With B3PW91, we obtain for Mg3CrN4 (space group C2/m) a calculated band gap of 2.63 eV.
With GGA-PBEsol, we obtain for a (100)-oriented surface of In5 Sr1 (space group No. 65) (film 9.4 angstroms in thickness) a γ_surf of 0.58 J m⁻².
Calculations on mercury-site copper in cinnabar-type mercury monoxide (sublattice concentration 1/12) with MGGAC yield a calculated width of the largest electronic gap close to EF of 1.284 eV and a calculated HOMO-LUMO gap of 1.284 eV. As measured, undoped HgO (Pnma) has a band gap of 2.19 eV (photoconductivity).
With optB88-vdW, we obtain for a neutral In-on-Au antisite in Sr2IrAuIn4 (space group Amm2) (32-atom cell) a DOS near EF (about ±0.4 eV) of 0.470 states/eV per atom.